We ran r2SCAN on TiPt₅ [P2/m] and found that its V/N is 15.2 A^3/atom.
When Cd₂ZnSeTe₂ [Cmc2₁] is calculated with r2SCAN, the V/N is 30.6 A^3/atom.
When NiOsAl₄B₄ [P4/m] is calculated with PET-OMat-S (machine-learned potential), the V/N is 10.2 A^3/atom.
We ran MACE-MPA-0 (machine-learned potential) on LiS [Fmmm] (remark: doubtful: it relaxed to a cell whose proportions differ from the given one's by over 8%) and found that its V/N is 21.0 A^3/atom.
When L21 TiRu₂Sn is calculated with PBEsol, the V/N is 15.1 A^3/atom.
We ran PBEsol on BaPtSn3 [Fmm2] and found that its V/N is 26.4 A^3/atom.
We ran r2SCAN on Au₂Bi₃ [P6₃/mmc] and found that its V/N is 27.5 A^3/atom.
We ran AM05 on ordered Mg₀.₄Zn₀.₆O [C2] and found that its V/N is 11.9 A^3/atom.